{"compound": "MnPtS₄", "space_group": "P2/m, monoclinic", "system": "lattice fixed to that of TiPtS₄", "method": "rev-vdW-DF2", "highest spin moment of any atom [μB]": 2.882}
{"compound": "SbFeO₃", "space_group": "R3m, rhombohedral", "system": "+1.5% [0001] uniaxial strain", "method": "HSE", "highest spin moment of any atom [μB]": 4.135}
{"compound": "MgNiO₂", "space_group": "R3̄m, rhombohedral", "method": "DFT-LDA", "highest spin moment of any atom [μB]": 1.495}
{"compound": "FeGa₂Te₄", "space_group": "P4̄2m, tetragonal", "method": "SCAN", "highest spin moment of any atom [μB]": 3.285}
{"compound": "MnNiP₂S₆", "system": "2D form, uniaxial Δa/a0 = +1%, with a the shortest lattice vector", "method": "GGA-PBE", "highest spin moment of any atom [μB]": 4.298, "strain energy [meV per atom]": 0.561, "uniaxial stress as force per unit width (positive for tension) [N/m]": 0.637}
{"compound": "Hf₄CoSb₂", "space_group": "I4/mcm, tetragonal", "method": "GGA-PBE", "highest spin moment of any atom [μB]": 0.000}
{"compound": "TiCu₃O₄", "space_group": "P2/m, monoclinic", "method": "LAK", "highest spin moment of any atom [μB]": 0.652}
{"compound": "σ-Ni₂P₂O₇", "space_group": "P2₁/c, monoclinic", "system": "-2% (001) biaxial strain", "method": "GGA-PBEsol", "remark": "not the ground state", "highest spin moment of any atom [μB]": 1.613, "strain energy [meV per atom]": 5.889, "mean biaxial stress (tension positive) [GPa]": -4.477}